Compound	Space group	Case	Theory	Result
In6As3SbP2	P31m	-2% uniaxial strain along [0001]	GFN1-xTB (tight binding)	energy relative to the unstrained cell 2.639 meV/atom; uniaxial stress, positive in tension -1.451 GPa
ZnCd$_{2}$Te$_{3}$	No. 156	(0001) biaxial strain, ε$_{∥}$ = -3.6%, ε$_{⊥}$ = 0	PET-OMat-S (machine-learned potential)	energy relative to the unstrained cell 25.42 meV/atom; mean in-plane stress, positive in tension -3.583 GPa
A15 GaNb$_{3}$	-	uniaxial strain ∥ [001]: +3%, transverse dimensions constant	PET-OMAD-S (machine-learned potential)	energy relative to the unstrained cell 10.18 meV/atom; uniaxial stress, positive in tension 6.154 GPa
MoWO$_{6}$	No. 51	+2% biaxial strain parallel to (100)	DFT-PBE	energy relative to the unstrained cell 10.67 meV/atom; mean in-plane stress, positive in tension 5.945 GPa
Sn$_{3}$GeSe$_{8}$	No. 10	uniaxial strain ε = +2% along [100]	PBE+D3(BJ)	energy relative to the unstrained cell 2.706 meV/atom; uniaxial stress, positive in tension 1.742 GPa
In4P2AsSb	P-4m2	+1.5% biaxial strain in the (001) plane	DFT-r2SCAN	energy relative to the unstrained cell 3.108 meV/atom; mean in-plane stress, positive in tension 1.153 GPa
MoReS3Se	-	sheet, -0.75% uniaxial strain along a shortest lattice vector	PET-OMat-S (machine-learned potential)	energy relative to the unstrained cell 0.526 meV/atom; uniaxial stress, positive in tension -0.781 N/m
Mo$_{5}$W	No. 12	(100) biaxial strain, ε$_{∥}$ = +3%, ε$_{⊥}$ = 0	MACE-MPA-0 (machine-learned potential)	energy relative to the unstrained cell 55.32 meV/atom; mean in-plane stress, positive in tension 17.12 GPa
Ga3Al3N5P	P3m1	+1% uniaxial strain along [1-100], other dimensions held	PET-MAD-S 1.6 (machine-learned potential)	energy relative to the unstrained cell 1.044 meV/atom; uniaxial stress, positive in tension 2.752 GPa
Mg$_{2}$H$_{2}$O$_{3}$	-	freestanding sheet, ε$_{biax}$ = +0.75% in plane	PET-OMat-S+D3(BJ) (machine-learned potential)	energy relative to the unstrained cell 0.846 meV/atom; mean in-plane stress, positive in tension 1.491 N/m
Ni$_{3}$PtFe$_{3}$	No. 160	(0001) biaxial strain, ε$_{∥}$ = +2.4%, ε$_{⊥}$ = 0	EAM (force field)	energy relative to the unstrained cell 13.93 meV/atom; mean in-plane stress, positive in tension 7.412 GPa
SnSiGe2	P3m1	+3% uniaxial strain along [1-100], other dimensions held	DFT-PBE	energy relative to the unstrained cell 7.363 meV/atom; uniaxial stress, positive in tension 3.010 GPa
Zr$_{2}$Hf$_{2}$N$_{3}$	No. 160	(10$\bar{1}$0) biaxial strain, ε$_{∥}$ = -2.25%, ε$_{⊥}$ = 0	PET-OMAD-S (machine-learned potential)	energy relative to the unstrained cell 20.50 meV/atom; mean in-plane stress, positive in tension -11.73 GPa
AlGa$_{3}$N$_{4}$	No. 8	-3% biaxial strain parallel to (010)	SevenNet-l3i5 (machine-learned potential)	energy relative to the unstrained cell 22.38 meV/atom; mean in-plane stress, positive in tension -10.47 GPa
Ti$_{2}$Zr	No. 191	(0001) biaxial strain, ε$_{∥}$ = +1.5%, ε$_{⊥}$ = 0	SevenNet-0 (machine-learned potential)	energy relative to the unstrained cell 5.166 meV/atom; mean in-plane stress, positive in tension 2.773 GPa
AlBiTiScO$_{6}$	No. 146	-1.6% biaxial strain parallel to (0001)	CHGNet 0.3.0 (machine-learned potential)	energy relative to the unstrained cell 4.208 meV/atom; mean in-plane stress, positive in tension -3.647 GPa
As$_{2}$O$_{5}$	No. 43	-2.4% biaxial strain parallel to (100)	MACE-MPA-0 (machine-learned potential)	energy relative to the unstrained cell 2.427 meV/atom; mean in-plane stress, positive in tension -0.988 GPa
InScO$_{3}$	No. 161	+1% biaxial strain parallel to (10$\bar{1}$0)	DFT-PBEsol	energy relative to the unstrained cell 1.919 meV/atom; mean in-plane stress, positive in tension 2.514 GPa
Nb$_{2}$O$_{5}$	No. 55	uniaxial strain ε = -0.5% along [010]	DFT-r2SCAN	energy relative to the unstrained cell 0.027 meV/atom; uniaxial stress, positive in tension -0.092 GPa
Si$_{3}$Ge$_{3}$N$_{8}$	No. 6	+0.5% biaxial strain parallel to (001)	CHGNet 0.3.0 (machine-learned potential)	energy relative to the unstrained cell 0.451 meV/atom; mean in-plane stress, positive in tension 1.239 GPa
SnPb$_{2}$SSe$_{2}$	No. 71	uniaxial strain ε = +1.5% along [100]	r2SCAN+rVV10	energy relative to the unstrained cell 1.168 meV/atom; uniaxial stress, positive in tension 0.917 GPa
In$_{6}$NP$_{3}$Sb$_{2}$	No. 156	uniaxial strain ε = -1.6% along [1$\bar{1}$00]	PET-OMat-S (machine-learned potential)	energy relative to the unstrained cell 1.150 meV/atom; uniaxial stress, positive in tension -0.837 GPa
Si$_{2}$N$_{2}$O	No. 36	-3% biaxial strain parallel to (010)	DFT-PBEsol	energy relative to the unstrained cell 21.03 meV/atom; mean in-plane stress, positive in tension -9.380 GPa
Ni$_{7}$Co$_{2}$Fe$_{2}$Mn	No. 47	-3% biaxial strain parallel to (001)	MEAM (force field)	energy relative to the unstrained cell 18.47 meV/atom; mean in-plane stress, positive in tension -9.198 GPa
AlScN$_{2}$	No. 12	+1.5% shear, axes [010] and [100]	MACE-MPA-0+D3(BJ) (machine-learned potential)	energy relative to the unstrained cell 0.818 meV/atom; shear stress 1.776 GPa
ZnTiWO6	Cm	+2% uniaxial strain along [100], other dimensions held	DFT (LDA)	energy relative to the unstrained cell 2.675 meV/atom; uniaxial stress, positive in tension 4.142 GPa
Zn3S2Se	P3m1	-4.5% biaxial strain in the (0001) plane, other dimensions held	PET-MAD-S 1.6 (machine-learned potential)	energy relative to the unstrained cell 48.69 meV/atom; mean in-plane stress, positive in tension -9.241 GPa
Al$_{2}$NP	No. 160	+2.25% shear, axes [0001] and [1$\bar{1}$00]	PBE+D3(BJ)	energy relative to the unstrained cell 1.174 meV/atom; shear stress 1.113 GPa
Ge$_{2}$Si	No. 74	+0.75% shear, axes [001] and [100]	GFN1-xTB (tight binding)	energy relative to the unstrained cell 0.188 meV/atom; shear stress 0.345 GPa
InAl$_{3}$AsBi$_{3}$	No. 8	+2.4% biaxial strain parallel to (001)	MACE-MPA-0 (machine-learned potential)	energy relative to the unstrained cell 6.044 meV/atom; mean in-plane stress, positive in tension 1.256 GPa
Sc$_{3}$YLu$_{2}$O$_{9}$	No. 156	(0001) biaxial strain, ε$_{∥}$ = +3%, ε$_{⊥}$ = 0	PET-MAD-S 1.6 (machine-learned potential)	energy relative to the unstrained cell 26.46 meV/atom; mean in-plane stress, positive in tension 10.99 GPa
Al2PAs	P3m1	+1.5% uniaxial strain along [11-20]	DFT-r2SCAN	energy relative to the unstrained cell 1.878 meV/atom; uniaxial stress, positive in tension 1.839 GPa